Simulation summary

compound & symmetry & method & remark & result \\
\hline
TaMoSe2S2 & P-6m2 & r²SCAN+D4 & the magnetic order is undecided & largest atomic moment 0.30 μB; magnetisation 0.06 T; size of the spin polarisation at Fermi level 51 %; lead of parallel spins over the best other order 0.0 meV per magnetic atom \\
K2Cd(N3)4 & C2/m & r²SCAN+U, scaled to measurement & - & energy of Mn²⁺'s emission from r2SCAN+U 1.65 eV \\